First-principles data

Formula  Space group  System  Functional  Remark  Result
trigonal silver thioaluminate  P3m1  Bi$_{Ag}$, sublattice concentration 1/9  MS1  -  net spin moment of the cell 1.997 μB; largest spin moment on one atom 0.503 μB
triclinic AlAs$_{2}$Ga$_{3}$Sb$_{2}$  P1  neutral Ga$_{As}$ (next to 1 Al and 3 Ga), supercell of 32 atoms  PBEsol  doubtful  net spin moment of the cell 0.466 μB; largest spin moment on one atom 0.047 μB
Lu2Ge2O7  C2/m  neutral Lu vacancy, 33-atom cell  r2SCAN  -  net spin moment of the cell 3 μB; largest spin moment on one atom 0.528 μB
trirutile O$_{6}$Ta$_{2}$V  -  P$_{O}$ (site 2 of 2), sublattice concentration 1/24  r2SCAN+rVV10  not the ground state  net spin moment of the cell 11 μB; largest spin moment on one atom 2.160 μB
monoclinic Bi$_{3}$InTe$_{6}$  Cm  Zr$_{Bi}$ (site 3 of 3), sublattice concentration 1/9  rVV10  doubtful: the moment doesn't fit the electron count, so bands are partly filled on this k-mesh  net spin moment of the cell 0.693 μB; largest spin moment on one atom 0.051 μB
In2GaAl3P6  Pm  Ge substituting for In (site 2 of 2), 1 in 4  mBEEF  doubtful  net spin moment of the cell 0.109 μB; largest spin moment on one atom 0.020 μB
triclinic barium cadmium diphosphate  P-1  neutral P$_{Cd}$, supercell of 44 atoms  r2SCAN+D3(BJ)  -  net spin moment of the cell 1 μB; largest spin moment on one atom 0.256 μB
AgVF6  R-3  Hg substituting for Ag, 1 in 4  LDA+U  -  net spin moment of the cell 1 μB; largest spin moment on one atom 0.473 μB
FeSi-type RuSi  P213  Cr substituting for Ru, 1 in 16  r2SCAN+rVV10  -  net spin moment of the cell 2.018 μB; largest spin moment on one atom 2.309 μB
monoclinic Br$_{2}$Cl$_{4}$Rb$_{2}$Zr  C2/m  In$_{Zr}$, sublattice concentration 1/4  r2SCAN+D3(BJ)  doubtful: the moment doesn't fit the electron count, so bands are partly filled on this k-mesh  net spin moment of the cell 0.750 μB; largest spin moment on one atom 0.108 μB
Zn3S2Te  P3m1  Sb substituting for Te, 1 in 4  WC  doubtful: the moment doesn't fit the electron count, so bands are partly filled on this k-mesh  net spin moment of the cell 0.556 μB; largest spin moment on one atom 0.220 μB
trigonal Ga$_{2}$In$_{2}$SSe$_{3}$  P3m1  neutral V$_{Ga}$ (site 2 of 4), supercell of 48 atoms  HISS  doubtful  net spin moment of the cell 0.500 μB; largest spin moment on one atom 0.047 μB
hexagonal CoCuP$_{2}$Sr$_{2}$  P-6m2  neutral V$_{Sr}$, supercell of 24 atoms  optB88-vdW  doubtful  net spin moment of the cell 5.572 μB
Cs2MoOCl5  I4mm  S substituting for O, 1 in 4  PBEsol  -  net spin moment of the cell 4 μB; largest spin moment on one atom 0.682 μB
rhombohedral Cl$_{6}$In$_{2}$RbSc  R3  neutral V$_{In}$ (site 1 of 2), supercell of 30 atoms  r2SCAN  -  net spin moment of the cell 1 μB; largest spin moment on one atom 0.405 μB
pyrite-type MgSe$_{2}$  Pa-3  I$_{Se}$, sublattice concentration 1/16  PBEsol  -  net spin moment of the cell 0.999 μB; largest spin moment on one atom 0.355 μB